Relaxed structures from a DFT study of AlH2Cl adsorbed on Al-terminated D023-ZrAl3(110)

They can include metastable forms and reference structures, such as a clean host or a free molecule. Learned potentials proposed many of the starting structures, and made any amorphous part.

A slab (Al67ClH2Zr18), relaxed in rev-vdW-DF2 with the first 48 atoms held:
88
Lattice="12.1265 0 0 -0.2084 12.1247 0 0 0 25" pbc="T T F"
Al 6.063 0 6
Al 0.993 1.01 6
Al 8.05 2.021 6
Al 2.979 3.031 6
Al 10.036 4.042 6
Al 4.966 5.052 6
Al -0.104 6.062 6
Al 6.952 7.073 6
Al 1.882 8.083 6
Al 8.938 9.094 6
Al 3.869 10.104 6
Al 10.925 11.114 6
Al 3.529 0.505 7.417
Zr 10.662 1.439 7.417
Zr 5.437 2.602 7.417
Al 0.444 3.537 7.417
Al 7.502 4.546 7.417
Zr 2.508 5.481 7.417
Zr 9.41 6.644 7.417
Al 4.416 7.579 7.417
Al 11.474 8.588 7.417
Zr 6.481 9.523 7.417
Zr 1.256 10.685 7.417
Al 8.389 11.62 7.417
Al 6.063 0 8.834
Al 0.993 1.01 8.834
Al 8.05 2.021 8.834
Al 2.979 3.031 8.834
Al 10.036 4.042 8.834
Al 4.966 5.052 8.834
Al -0.104 6.062 8.834
Al 6.952 7.073 8.834
Al 1.882 8.083 8.834
Al 8.938 9.094 8.834
Al 3.869 10.104 8.834
Al 10.925 11.114 8.834
Zr 3.451 0.581 10.25
Al 10.584 1.516 10.25
Al 5.515 2.525 10.25
Zr 0.522 3.46 10.25
Zr 7.423 4.623 10.25
Al 2.43 5.558 10.25
Al 9.488 6.567 10.25
Zr 4.495 7.502 10.25
Zr 11.396 8.665 10.25
Al 6.403 9.599 10.25
Al 1.334 10.608 10.25
Zr 8.467 11.543 10.25
Al 6.066 0.004 11.583
Al 8.046 2.018 11.583
Al 10.032 4.04 11.577
Al 12.02 6.062 11.606
Al 1.883 8.086 11.606
Al 3.87 10.108 11.577
Al 1.004 1.022 11.715
Al 2.964 3.017 11.711
Al 4.98 5.067 11.711
Al 6.941 7.062 11.715
Al 8.957 9.103 11.722
Al 10.915 11.095 11.722
Zr 10.649 1.434 13.044
Zr 2.492 5.497 13.022
Zr 9.407 6.627 13.049
Zr 6.486 9.536 13.044
Zr 1.273 10.689 13.049
Zr 5.425 2.614 13.065
Al 3.461 0.578 13.421
Al 0.477 3.486 13.359
Al 7.427 4.613 13.421
Al 4.468 7.546 13.359
Al 11.467 8.595 13.428
Al 8.463 11.547 13.434
Al 6.071 0.011 14.236
Al 8.039 2.013 14.236
Al 9.999 4.014 14.222
Al 3.895 10.142 14.222
Al 11.939 5.997 14.359
Al 1.947 8.167 14.359
Al 0.994 1.033 14.537
Al 2.964 3.048 14.543
Al 4.949 5.068 14.542
Al 6.93 7.071 14.537
Al 8.972 9.086 14.541
Al 10.933 11.081 14.541
Al 2.061 5.92 15.787
H 0.294 5.938 16.039
H 2.013 7.686 16.039
Cl 2.853 5.141 17.628

A slab (Al67ClH2Zr18), relaxed in rev-vdW-DF2 with the first 48 atoms held:
88
Lattice="12.1265 0 0 -0.2084 12.1247 0 0 0 25" pbc="T T F"
Al 6.063 0 6
Al 0.993 1.01 6
Al 8.05 2.021 6
Al 2.979 3.031 6
Al 10.036 4.042 6
Al 4.966 5.052 6
Al -0.104 6.062 6
Al 6.952 7.073 6
Al 1.882 8.083 6
Al 8.938 9.094 6
Al 3.869 10.104 6
Al 10.925 11.114 6
Al 3.529 0.505 7.417
Zr 10.662 1.439 7.417
Zr 5.437 2.602 7.417
Al 0.444 3.537 7.417
Al 7.502 4.546 7.417
Zr 2.508 5.481 7.417
Zr 9.41 6.644 7.417
Al 4.416 7.579 7.417
Al 11.474 8.588 7.417
Zr 6.481 9.523 7.417
Zr 1.256 10.685 7.417
Al 8.389 11.62 7.417
Al 6.063 0 8.834
Al 0.993 1.01 8.834
Al 8.05 2.021 8.834
Al 2.979 3.031 8.834
Al 10.036 4.042 8.834
Al 4.966 5.052 8.834
Al -0.104 6.062 8.834
Al 6.952 7.073 8.834
Al 1.882 8.083 8.834
Al 8.938 9.094 8.834
Al 3.869 10.104 8.834
Al 10.925 11.114 8.834
Zr 3.451 0.581 10.25
Al 10.584 1.516 10.25
Al 5.515 2.525 10.25
Zr 0.522 3.46 10.25
Zr 7.423 4.623 10.25
Al 2.43 5.558 10.25
Al 9.488 6.567 10.25
Zr 4.495 7.502 10.25
Zr 11.396 8.665 10.25
Al 6.403 9.599 10.25
Al 1.334 10.608 10.25
Zr 8.467 11.543 10.25
Al 6.061 0 11.588
Al 8.053 2.023 11.587
Al 10.033 4.038 11.587
Al -0.104 6.065 11.588
Al 1.884 8.085 11.574
Al 3.867 10.102 11.574
Al 1.006 1.024 11.712
Al 2.98 3.035 11.7
Al 4.982 5.072 11.725
Al 6.932 7.056 11.725
Al 8.935 9.093 11.7
Al 10.911 11.102 11.712
Zr 5.459 2.599 13.042
Zr 2.497 5.506 13.049
Zr 9.413 6.622 13.042
Zr 6.456 9.533 13.049
Zr 1.256 10.685 13.048
Zr 10.67 1.431 13.07
Al 3.445 0.599 13.383
Al 0.502 3.501 13.413
Al 7.439 4.608 13.413
Al 4.463 7.533 13.441
Al 11.378 8.67 13.383
Al 8.426 11.562 13.413
Al 6.049 0.008 14.242
Al 8.061 2.02 14.243
Al 10.036 4.03 14.243
Al 12.014 6.077 14.242
Al 1.85 8.093 14.224
Al 3.858 10.136 14.224
Al 2.997 3.057 14.492
Al 4.979 5.069 14.542
Al 6.936 7.059 14.542
Al 8.913 9.075 14.492
Al 0.976 1.084 14.629
Al 10.851 11.129 14.63
Al 1.034 10.904 15.89
H 1.205 0.53 16.276
H 11.409 10.907 16.277
Cl 2.014 9.945 17.539

A slab (Al67ClH2Zr18), relaxed in rev-vdW-DF2 with the first 48 atoms held:
88
Lattice="12.1265 0 0 -0.2084 12.1247 0 0 0 25" pbc="T T F"
Al 6.063 0 6
Al 0.993 1.01 6
Al 8.05 2.021 6
Al 2.979 3.031 6
Al 10.036 4.042 6
Al 4.966 5.052 6
Al -0.104 6.062 6
Al 6.952 7.073 6
Al 1.882 8.083 6
Al 8.938 9.094 6
Al 3.869 10.104 6
Al 10.925 11.114 6
Al 3.529 0.505 7.417
Zr 10.662 1.439 7.417
Zr 5.437 2.602 7.417
Al 0.444 3.537 7.417
Al 7.502 4.546 7.417
Zr 2.508 5.481 7.417
Zr 9.41 6.644 7.417
Al 4.416 7.579 7.417
Al 11.474 8.588 7.417
Zr 6.481 9.523 7.417
Zr 1.256 10.685 7.417
Al 8.389 11.62 7.417
Al 6.063 0 8.834
Al 0.993 1.01 8.834
Al 8.05 2.021 8.834
Al 2.979 3.031 8.834
Al 10.036 4.042 8.834
Al 4.966 5.052 8.834
Al -0.104 6.062 8.834
Al 6.952 7.073 8.834
Al 1.882 8.083 8.834
Al 8.938 9.094 8.834
Al 3.869 10.104 8.834
Al 10.925 11.114 8.834
Zr 3.451 0.581 10.25
Al 10.584 1.516 10.25
Al 5.515 2.525 10.25
Zr 0.522 3.46 10.25
Zr 7.423 4.623 10.25
Al 2.43 5.558 10.25
Al 9.488 6.567 10.25
Zr 4.495 7.502 10.25
Zr 11.396 8.665 10.25
Al 6.403 9.599 10.25
Al 1.334 10.608 10.25
Zr 8.467 11.543 10.25
Al 8.046 2.024 11.573
Al 10.038 4.048 11.585
Al 12.016 6.058 11.587
Al 1.881 8.083 11.588
Al 3.864 10.104 11.566
Al 5.858 12.123 11.618
Al 1.015 1.028 11.723
Al 2.973 3.012 11.727
Al 4.976 5.055 11.715
Al 6.945 7.05 11.708
Al 8.953 9.109 11.715
Al 10.927 11.116 11.693
Zr 10.661 1.463 13.038
Zr 2.489 5.481 13.044
Zr 6.452 9.515 12.999
Zr 5.459 2.585 13.063
Zr 9.4 6.659 13.088
Zr 1.268 10.676 13.055
Al 8.441 11.562 13.313
Al 0.512 3.474 13.42
Al 7.438 4.609 13.414
Al 4.47 7.489 13.361
Al 3.5 0.539 13.463
Al 11.408 8.666 13.452
Al 8.075 2.05 14.218
Al 10.043 4.061 14.239
Al -0.105 6.067 14.246
Al 1.888 8.073 14.241
Al 3.869 10.056 14.209
Al 6.123 0.02 14.392
Al 1.01 1.025 14.545
Al 2.978 3.014 14.546
Al 4.965 5.053 14.529
Al 6.936 7.069 14.518
Al 10.924 11.151 14.484
Al 8.912 9.112 14.668
Al 6.612 9.938 15.792
H 6.38 11.676 16.053
H 8.354 9.697 16.233
Cl 5.564 9.07 17.457

A slab (Al67ClH2Zr18), relaxed in rev-vdW-DF2 with the first 48 atoms held:
88
Lattice="12.1265 0 0 -0.2084 12.1247 0 0 0 25" pbc="T T F"
Al 6.063 0 6
Al 0.993 1.01 6
Al 8.05 2.021 6
Al 2.979 3.031 6
Al 10.036 4.042 6
Al 4.966 5.052 6
Al -0.104 6.062 6
Al 6.952 7.073 6
Al 1.882 8.083 6
Al 8.938 9.094 6
Al 3.869 10.104 6
Al 10.925 11.114 6
Al 3.529 0.505 7.417
Zr 10.662 1.439 7.417
Zr 5.437 2.602 7.417
Al 0.444 3.537 7.417
Al 7.502 4.546 7.417
Zr 2.508 5.481 7.417
Zr 9.41 6.644 7.417
Al 4.416 7.579 7.417
Al 11.474 8.588 7.417
Zr 6.481 9.523 7.417
Zr 1.256 10.685 7.417
Al 8.389 11.62 7.417
Al 6.063 0 8.834
Al 0.993 1.01 8.834
Al 8.05 2.021 8.834
Al 2.979 3.031 8.834
Al 10.036 4.042 8.834
Al 4.966 5.052 8.834
Al -0.104 6.062 8.834
Al 6.952 7.073 8.834
Al 1.882 8.083 8.834
Al 8.938 9.094 8.834
Al 3.869 10.104 8.834
Al 10.925 11.114 8.834
Zr 3.451 0.581 10.25
Al 10.584 1.516 10.25
Al 5.515 2.525 10.25
Zr 0.522 3.46 10.25
Zr 7.423 4.623 10.25
Al 2.43 5.558 10.25
Al 9.488 6.567 10.25
Zr 4.495 7.502 10.25
Zr 11.396 8.665 10.25
Al 6.403 9.599 10.25
Al 1.334 10.608 10.25
Zr 8.467 11.543 10.25
Al 6.066 0.003 11.587
Al 8.043 2.019 11.583
Al 10.033 4.046 11.575
Al -0.1 6.061 11.626
Al 1.88 8.086 11.561
Al 3.873 10.101 11.584
Al 0.991 1.01 11.689
Al 2.965 3.019 11.709
Al 4.985 5.065 11.71
Al 6.947 7.062 11.717
Al 8.958 9.102 11.726
Al 10.907 11.093 11.722
Zr 10.639 1.443 13.036
Zr 2.513 5.507 13.029
Zr 6.484 9.54 13.044
Zr 1.269 10.675 13.048
Zr 5.426 2.613 13.071
Zr 9.424 6.628 13.059
Al 0.5 3.486 13.341
Al 7.44 4.609 13.407
Al 4.505 7.531 13.363
Al 8.452 11.556 13.42
Al 3.44 0.596 13.472
Al 11.441 8.616 13.456
Al 6.058 0.009 14.24
Al 8.031 2.016 14.237
Al 10.011 4.021 14.22
Al 1.933 8.113 14.199
Al 3.883 10.118 14.232
Al 11.992 6.011 14.396
Al 0.948 1.006 14.472
Al 4.977 5.069 14.517
Al 6.951 7.07 14.534
Al 8.961 9.097 14.544
Al 10.912 11.098 14.541
Al 2.979 3.081 14.636
Al 2.106 5.632 15.876
H 0.323 5.749 16.063
Cl 2.386 3.511 16.903
H 2.582 6.667 17

A slab (Al67ClH2Zr18), relaxed in rev-vdW-DF2 with the first 48 atoms held:
88
Lattice="12.1265 0 0 -0.2084 12.1247 0 0 0 25" pbc="T T F"
Al 6.063 0 6
Al 0.993 1.01 6
Al 8.05 2.021 6
Al 2.979 3.031 6
Al 10.036 4.042 6
Al 4.966 5.052 6
Al -0.104 6.062 6
Al 6.952 7.073 6
Al 1.882 8.083 6
Al 8.938 9.094 6
Al 3.869 10.104 6
Al 10.925 11.114 6
Al 3.529 0.505 7.417
Zr 10.662 1.439 7.417
Zr 5.437 2.602 7.417
Al 0.444 3.537 7.417
Al 7.502 4.546 7.417
Zr 2.508 5.481 7.417
Zr 9.41 6.644 7.417
Al 4.416 7.579 7.417
Al 11.474 8.588 7.417
Zr 6.481 9.523 7.417
Zr 1.256 10.685 7.417
Al 8.389 11.62 7.417
Al 6.063 0 8.834
Al 0.993 1.01 8.834
Al 8.05 2.021 8.834
Al 2.979 3.031 8.834
Al 10.036 4.042 8.834
Al 4.966 5.052 8.834
Al -0.104 6.062 8.834
Al 6.952 7.073 8.834
Al 1.882 8.083 8.834
Al 8.938 9.094 8.834
Al 3.869 10.104 8.834
Al 10.925 11.114 8.834
Zr 3.451 0.581 10.25
Al 10.584 1.516 10.25
Al 5.515 2.525 10.25
Zr 0.522 3.46 10.25
Zr 7.423 4.623 10.25
Al 2.43 5.558 10.25
Al 9.488 6.567 10.25
Zr 4.495 7.502 10.25
Zr 11.396 8.665 10.25
Al 6.403 9.599 10.25
Al 1.334 10.608 10.25
Zr 8.467 11.543 10.25
Al 6.066 0.004 11.586
Al 8.048 2.018 11.587
Al 10.04 4.042 11.587
Al -0.102 6.066 11.571
Al 1.879 8.078 11.576
Al 3.868 10.099 11.588
Al 0.991 1.004 11.691
Al 2.965 3.019 11.713
Al 4.978 5.064 11.71
Al 6.956 7.074 11.692
Al 8.958 9.111 11.724
Al 10.906 11.094 11.722
Zr 10.64 1.442 13.04
Zr 9.434 6.63 13.049
Zr 6.474 9.546 13.04
Zr 1.264 10.659 13.046
Zr 5.434 2.607 13.064
Zr 2.507 5.481 13.068
Al 3.471 0.537 13.398
Al 0.524 3.44 13.379
Al 7.431 4.621 13.446
Al 4.51 7.498 13.377
Al 11.423 8.636 13.433
Al 8.449 11.561 13.409
Al 6.062 0.01 14.244
Al 8.037 2.027 14.239
Al 10.037 4.032 14.235
Al 12.019 6.036 14.216
Al 1.913 8.077 14.22
Al 3.876 10.087 14.241
Al 0.969 0.975 14.475
Al 6.979 7.108 14.473
Al 8.952 9.111 14.54
Al 10.907 11.097 14.54
Al 3.009 2.944 14.614
Al 4.979 5.037 14.614
Al 2.421 5.145 15.964
H 2.62 3.359 16.237
Cl 4.564 5.474 16.916
H 1.399 5.544 17.124
